Calculated properties

Calculations on hexagonal Ta₅Zn (P6̄2m, hexagonal) with PBEsol yield a lowest q = 0 optical phonon frequency ν_opt (minus sign if imaginary) of -57.43 cm-1.
With r2SCAN, we obtain for pyrochlore Cd₂Ta₂O₇ a lowest q = 0 optical phonon frequency ν_opt (minus sign if imaginary) of 41.97 cm-1, a mean electronic dielectric constant ε∞ of 5.152, a directionally averaged long-wavelength refractive index of 2.270 and a double refraction (ne − no) of 0.000.
With r²SCAN+D3(BJ), we obtain for 3R-WS₂ (-0.8% axial strain in the [11̄00] direction) a lowest q = 0 optical phonon frequency ν_opt (minus sign if imaginary) of 300.2 cm-1.
Calculations on BaCrO3 (Pm-3m) (on the lattice of BaMoO3) with MACE-MPA-0 (machine-learned potential) yield a lowest q = 0 optical phonon frequency ν_opt (minus sign if imaginary) of -114.3 cm-1.